{"compound": "InAu2Y", "space_group": "#194", "method": "r2SCAN meta-GGA", "elastic stiffness constant C11 [GPa]": 160, "elastic stiffness constant C12 [GPa]": 90.1, "elastic stiffness constant C13 [GPa]": 66.8, "elastic stiffness constant C33 [GPa]": 164, "elastic stiffness constant C44 [GPa]": 36.8}
{"compound": "Ba3MgW2O9", "space_group": "C2", "method": "r²SCAN+U", "elastic stiffness constant C44 [GPa]": 77.4, "elastic stiffness constant C55 [GPa]": 70.7, "elastic stiffness constant C66 [GPa]": 73.0, "elastic stiffness constant C15 [GPa]": 9.4, "elastic stiffness constant C25 [GPa]": -7.9, "elastic stiffness constant C35 [GPa]": 9.7}
{"compound": "Y2GaGe", "space_group": "P21/m", "method": "r2SCAN meta-GGA", "elastic stiffness constant C44 [GPa]": 79.7, "elastic stiffness constant C55 [GPa]": 54.2, "elastic stiffness constant C66 [GPa]": 52.7, "elastic stiffness constant C15 [GPa]": -8.0, "elastic stiffness constant C25 [GPa]": 7.5, "elastic stiffness constant C35 [GPa]": -3.0}
{"compound": "Fe2Ni6Rh", "space_group": "C2/m", "method": "r2SCAN meta-GGA", "elastic stiffness constant C11 [GPa]": 334, "elastic stiffness constant C12 [GPa]": 174, "elastic stiffness constant C13 [GPa]": 132, "elastic stiffness constant C22 [GPa]": 283, "elastic stiffness constant C23 [GPa]": 185, "elastic stiffness constant C33 [GPa]": 332}
{"compound": "Ir3La3Si7", "space_group": "#38", "method": "r2SCAN meta-GGA", "elastic stiffness constant C11 [GPa]": 207, "elastic stiffness constant C12 [GPa]": 76.6, "elastic stiffness constant C13 [GPa]": 87.3, "elastic stiffness constant C22 [GPa]": 211, "elastic stiffness constant C23 [GPa]": 96.6, "elastic stiffness constant C33 [GPa]": 241}
{"compound": "LaRu2SbN", "space_group": "Cmcm", "method": "r2SCAN meta-GGA", "elastic stiffness constant C11 [GPa]": 194, "elastic stiffness constant C12 [GPa]": 115, "elastic stiffness constant C13 [GPa]": 107, "elastic stiffness constant C22 [GPa]": 241, "elastic stiffness constant C23 [GPa]": 111, "elastic stiffness constant C33 [GPa]": 247}
{"compound": "C12H20Cl8N2Ni3O2", "space_group": "P-1", "method": "r²SCAN+rVV10", "elastic stiffness constant C24 [GPa]": 1.1, "elastic stiffness constant C25 [GPa]": -0.3, "elastic stiffness constant C26 [GPa]": -2.9, "elastic stiffness constant C34 [GPa]": 1.3, "elastic stiffness constant C35 [GPa]": -1.4, "elastic stiffness constant C36 [GPa]": -0.3}
{"compound": "AlRu2Sc", "space_group": "#123", "method": "r2SCAN meta-GGA", "elastic stiffness constant C11 [GPa]": 281, "elastic stiffness constant C12 [GPa]": 135, "elastic stiffness constant C13 [GPa]": 133, "elastic stiffness constant C33 [GPa]": 273, "elastic stiffness constant C44 [GPa]": 86.8, "elastic stiffness constant C66 [GPa]": 79.1}
{"compound": "Bi2ErO4Cl", "space_group": "#123", "method": "r2SCAN meta-GGA", "elastic stiffness constant C11 [GPa]": 185, "elastic stiffness constant C12 [GPa]": 101, "elastic stiffness constant C13 [GPa]": 32.2, "elastic stiffness constant C33 [GPa]": 92.0, "elastic stiffness constant C44 [GPa]": 24.8, "elastic stiffness constant C66 [GPa]": 95.9}
{"compound": "TiSbS3", "space_group": "#62", "method": "r²SCAN+rVV10", "elastic stiffness constant C44 [GPa]": 25.3, "elastic stiffness constant C55 [GPa]": 23.6, "elastic stiffness constant C66 [GPa]": 42.6}
{"compound": "Au2RuLa3", "space_group": "#65", "method": "r2SCAN meta-GGA", "elastic stiffness constant C44 [GPa]": 4.6, "elastic stiffness constant C55 [GPa]": 4.8, "elastic stiffness constant C66 [GPa]": 23.5}
{"compound": "Zr2Si2TeS", "space_group": "#99", "method": "r2SCAN meta-GGA", "elastic stiffness constant C11 [GPa]": 228, "elastic stiffness constant C12 [GPa]": 47.2, "elastic stiffness constant C13 [GPa]": 39.3, "elastic stiffness constant C33 [GPa]": 65.2, "elastic stiffness constant C44 [GPa]": 53.6, "elastic stiffness constant C66 [GPa]": 101}
{"compound": "orthorhombic ScEuO3", "method": "r2SCAN meta-GGA", "elastic stiffness constant C44 [GPa]": 91.6, "elastic stiffness constant C55 [GPa]": 78.6, "elastic stiffness constant C66 [GPa]": 96.9}
{"compound": "AlNaK2P2", "space_group": "#72", "method": "r²SCAN+rVV10", "elastic stiffness constant C44 [GPa]": 13.4, "elastic stiffness constant C55 [GPa]": 29.2, "elastic stiffness constant C66 [GPa]": 14.1}
{"compound": "SnInTi2", "space_group": "#123", "method": "r2SCAN meta-GGA", "elastic stiffness constant C11 [GPa]": 142, "elastic stiffness constant C12 [GPa]": 80.8, "elastic stiffness constant C13 [GPa]": 59.6, "elastic stiffness constant C33 [GPa]": 147, "elastic stiffness constant C44 [GPa]": 72.2, "elastic stiffness constant C66 [GPa]": 74.7}
{"compound": "MnZnGe2O6", "space_group": "#15", "method": "r²SCAN+U", "elastic stiffness constant C46 [GPa]": 9.6}